Calculated properties

Measurements on RhSe2 (Pa-3) find a = 6.002 Å (pyrite). According to r²SCAN+D3, pyrite-type RhSe2 [Pa-3, cubic] has a lattice constant a of 6.018 Å.